DFT results

1. As4CaCo4La(101) surface in #123, 3.7 Å thin film: PBEsol+SOC DOS near E_F (about ±0.2 eV) 0.926 states/eV per atom, largest local spin magnetic moment μ_spin 0.726 μB, largest absolute orbital contribution to an atom's magnetic moment 0.079 μB
2. Ba4CuZn in #123: PET-OMat-S (machine-learned potential) lowest zone-center optical phonon frequency (negative if imaginary) 21.54 cm^-1